First-principles data

MgCoNi2C (P4/mmm, no. 123)
functional: DFT-r2SCAN
site moments (Co): 1.42 μB
site moments (Ni): -0.10 μB

Sr3Ag2Sb3 (Cmcm), 121Sb Mössbauer spectrum
functional: r2SCAN+rVV10
mean isomer shift against InSb: 0.65 mm/s

C6H10CoO6 (C2/c, no. 15)
functional: r2SCAN+U+rVV10 shifted to the HSE06 gap
refractive index at long wavelengths: 1.68
electronic permittivity: 2.81
refractive index at 589 nm: 1.71
birefringence at long wavelengths: 0.174
birefringence at 589 nm: 0.208
Abbe number: 23

VAgAl2 (P4/mmm)
functional: DFT-r2SCAN
volume: 15 Å³ per atom

Pb2As3O6Cl (Pnma, no. 62)
functional: r2SCAN+rVV10
electron mass (along a): 0.97 m_e
electron mass (along b): 1.2 m_e
electron mass (along c): 1.6 m_e

NbPtSi (Pnma, no. 62)
functional: DFT-r2SCAN
interband ε2 (0.5 eV): 49
interband ε2 (0.75 eV): 26
interband ε2 (1 eV): 21
interband ε2 (1.25 eV): 23
interband ε2 (1.5 eV): 26
interband ε2 (2 eV): 21

TlBa4Bi3O12 (C2/m)
functional: DFT-r2SCAN
electrons per atom (filled shells, Tl 6s): 0.8
band centre from the Fermi level (filled shells, Tl 6s): -6.25 eV
electrons per atom (filled shells, Tl 6p): 0.7
band centre from the Fermi level (filled shells, Tl 6p): -4.04 eV
electrons per atom (filled shells, Ba 5p): 5.9
band centre from the Fermi level (filled shells, Ba 5p): -11.90 eV

Sc5Co2Te (I4/mcm)
functional: DFT-r2SCAN
energy of formation: -0.4 eV per atom

Sr3Pd2Au9 (Immm)
functional: DFT-r2SCAN
plasma frequency: 4.04 eV
rms Fermi velocity: 6.61 ×10⁵ m/s
resistivity times mean free path: 21.1 ×10⁻¹⁶ Ω m²
lowest plasma frequency: 3.35 eV
highest plasma frequency: 4.37 eV
resistivity times mean free path along best axis: 17.5 ×10⁻¹⁶ Ω m²

CaPd9In2 (P4/mmm, no. 123)
functional: DFT-r2SCAN
plasma frequency: 3.69 eV
rms Fermi velocity: 3.45 ×10⁵ m/s
resistivity times mean free path: 15.1 ×10⁻¹⁶ Ω m²
lowest plasma frequency: 3.29 eV
highest plasma frequency: 3.87 eV
resistivity times mean free path along best axis: 14.1 ×10⁻¹⁶ Ω m²

LiVO2(IO3)2 (P21/c, no. 14)
functional: DFT-HSE06
calculated band gap: 4.2 eV

LaScSn (I4/mmm, no. 139)
functional: DFT-r2SCAN
states at the Fermi level per eV per atom of its element (La 5d): 0.48
states at the Fermi level per eV per atom of its element (La 4f): 0.041
states at the Fermi level per eV per atom of its element (Sc 3d): 0.89
states at the Fermi level per eV per atom of its element (Sn 5s): 0.005
states at the Fermi level per eV per atom of its element (Sn 5p): 0.089

Ag2CdSiTeS3 (Cm, no. 8)
functional: DFT-r2SCAN
bulk over shear modulus: 3.22
longitudinal sound speed: 3.85 km/s
transverse sound speed: 1.81 km/s
mean sound speed: 2.03 km/s
Debye temperature: 209 K
minimum lattice thermal conductivity: 0.50 W/(m K)

RaBe3O4 (P-62c, no. 190)
functional: DFT-r2SCAN
mean Bader charge (Ra): 1.60 e
mean Bader charge (Be): 1.75 e
mean Bader charge (O): -1.71 e

NpCl4 (C2/m, no. 12)
functional: r2SCAN+rVV10 shifted to the HSE06 gap
onset of direct absorption at 1 per μm: 2.90 eV
calculated onset above band gap: 0.14 eV
onset of direct absorption at 10 per μm: 4.36 eV
direct absorption at 589 nm: 0.00 per μm
efficiency of an ideal solar cell 0.5 μm thick by direct absorption: 5.5 %

Ag2TeS3 (Cmc21)
functional: r2SCAN+rVV10
hole mass (along a): 0.97 m_e
hole mass (along c): 1.8 m_e
hole mass (along b): 2.5 m_e

Cu2CdSiTe2S2 (Fmm2, no. 42)
functional: DFT-HSE06
calculated band gap: 1.2 eV

Sr3TeS2 (P-3m1, no. 164)
functional: r2SCAN+rVV10 shifted to the HSE06 gap
refractive index at long wavelengths: 2.19
electronic permittivity: 4.81
refractive index at 589 nm: 2.32
birefringence at long wavelengths: 0.008
birefringence at 589 nm: 0.002
onset of direct absorption at 1 per μm: 2.98 eV

YCu4In8 (I4/mmm, no. 139)
functional: DFT-r2SCAN
reflectance (450 nm): 75 %
reflectance (550 nm): 76 %
reflectance (633 nm): 76 %
reflectance (650 nm): 76 %

BaAg4Cu3F12 (Im-3, no. 204)
functional: r2SCAN+U
calculated band gap: 1.3 eV

La3IrNSe (P21/m, no. 11)
functional: r2SCAN+rVV10
volume: 28 Å³ per atom

Pd12PtSb3 (P4/mmm, no. 123)
functional: DFT-r2SCAN
reflectance (450 nm): 63 %
reflectance (550 nm): 67 %
reflectance (633 nm): 63 %
reflectance (650 nm): 62 %

GaSCl (Pmn21, no. 31)
functional: r2SCAN+rVV10
field gradient Vzz (Ga): -3.71 ×10²¹ V/m²
field gradient's asymmetry (Ga): 0.22
quadrupole coupling size (Ga): 15.4 MHz
highest NQR line (Ga): 7.74 MHz
field gradient Vzz (S): -9.21 ×10²¹ V/m²
field gradient's asymmetry (S): 0.01

Sc4NiPt2Zn (R-3m, no. 166)
functional: DFT-r2SCAN
energy of formation: -0.9 eV per atom

AcCrPoO6 (P-31c, no. 163)
functional: DFT-r2SCAN
calculated least direct gap: 0.82 eV
calculated band gap with spin-orbit coupling: 0.79 eV

C12H11BrN2O2 (P-1, no. 2)
functional: r2SCAN+rVV10
volume: 10 Å³ per atom

CaLaMg4Pt2 (Amm2, no. 38)
functional: DFT-r2SCAN
volume: 23 Å³ per atom

LiAg5F8 (C2)
functional: DFT-r2SCAN
energy of formation: -1.5 eV per atom

V3Mo8 (C2/m, no. 12)
functional: DFT-r2SCAN
volume: 15 Å³ per atom

CuFeTeO6 (P42nm)
functional: r2SCAN+U
volume: 11 Å³ per atom

Ni4Cu (Immm)
functional: DFT-r2SCAN
plasma frequency: 6.17 eV
rms Fermi velocity: 4.02 ×10⁵ m/s
resistivity times mean free path: 7.40 ×10⁻¹⁶ Ω m²
lowest plasma frequency: 5.87 eV
highest plasma frequency: 6.66 eV
resistivity times mean free path along best axis: 5.77 ×10⁻¹⁶ Ω m²

Ca2Ni7GaP3 (I-4m2, no. 119)
functional: DFT-r2SCAN
energy of formation: -0.7 eV per atom